Calculated properties

Co monomer on Ru(10-10) by r²SCAN+rVV10 (remark: this method missed its lab check on metal adatoms; the slab's magnetism may be an artefact) -> energy of adsorption from the free atom (negative for stable adsorption) -4.466 eV
a single Mg adatom on diamond(111), with one H on each top C atom by rev-vdW-DF2 (remark: the same calculation in r2SCAN+rVV10 missed its lab check on metal adatoms) -> energy of adsorption from the free atom (negative for stable adsorption) -0.145 eV
isolated Ni adatom on Ni(111) biaxially stretched by 3% by RPBE (remark: the same calculation in r2SCAN+rVV10 missed its lab check on metal adatoms) -> energy of adsorption from the free atom (negative for stable adsorption) -3.117 eV
a single Sn adatom on monolayer MoTe2 by r²SCAN+rVV10 (remark: this method missed its lab check on metal adatoms; functionals disagree on its spin) -> energy of adsorption from the free atom (negative for stable adsorption) -1.201 eV
isolated Al(ads) on biaxially strained W(110) (ε = −1.5%, compressive) by r²SCAN+rVV10 (remark: this method missed its lab check on metal adatoms) -> energy of adsorption from the free atom (negative for stable adsorption) -4.264 eV
single Co adatom on 3% biaxially tensile-strained Ag(111) by DFT-PBEsol (remark: the same calculation in r2SCAN+rVV10 missed its lab check on metal adatoms) -> energy of adsorption from the free atom (negative for stable adsorption) -2.764 eV
Ga adatom on bare RuAl(110) by RPBE (remark: the same calculation in r2SCAN+rVV10 missed its lab check on metal adatoms) -> energy of adsorption from the free atom (negative for stable adsorption) -3.166 eV
single Ta atom adsorbed on monolayer 1T-ZrS$_2$ by DFT-PBEsol (remark: the same calculation in r2SCAN+rVV10 missed its lab check on metal adatoms) -> energy of adsorption from the free atom (negative for stable adsorption) -6.920 eV
a single Co adatom on Cu(111) with a quarter monolayer of O by r²SCAN+rVV10 (remark: this method missed its lab check on metal adatoms; the adatom is metastable, as it's lower once it enters or rearranges the surface; the added element's arrangement is assumed) -> energy of adsorption from the free atom (negative for stable adsorption) -4.472 eV
a single Nb adatom on bare InP(110) by HSE06+D3(BJ)//r²SCAN+rVV10 (remark: the same calculation in r2SCAN+rVV10 missed its lab check on metal adatoms; the adatom is metastable, as it's lower once it enters or rearranges the surface; it lies within the top layers, so is no ordinary adatom) -> energy of adsorption from the free atom (negative for stable adsorption) -3.696 eV
Nb adatom on bare NiAl(110) by r²SCAN+rVV10 (remark: this method missed its lab check on metal adatoms) -> energy of adsorption from the free atom (negative for stable adsorption) -4.299 eV
single Ni atom adsorbed on monolayer 1T-SnS$_2$ by rev-vdW-DF2 (remark: the same calculation in r2SCAN+rVV10 missed its lab check on metal adatoms; the program warned about an electronic state) -> energy of adsorption from the free atom (negative for stable adsorption) -4.653 eV
single Ni adatom on 1.5% biaxially tensile-strained Mo(110) by r²SCAN+rVV10 (remark: this method missed its lab check on metal adatoms) -> energy of adsorption from the free atom (negative for stable adsorption) -4.489 eV
F/WC(0001) (W-terminated, clean), single adatom by RPBE (remark: not checked against measurements) -> energy of adsorption from the free atom (negative for stable adsorption) -4.616 eV
single Ag adatom on monolayer h-BN under 1.5% of biaxial tension by DFT-PBEsol (remark: the same calculation in r2SCAN+rVV10 missed its lab check on metal adatoms) -> energy of adsorption from the free atom (negative for stable adsorption) -0.153 eV
one Co atom coadsorbed with 0.25 monolayer of Cl on Ir(111) by DFT-PBEsol (remark: the same calculation in r2SCAN+rVV10 missed its lab check on metal adatoms; the added element's arrangement is assumed) -> energy of adsorption from the free atom (negative for stable adsorption) -5.505 eV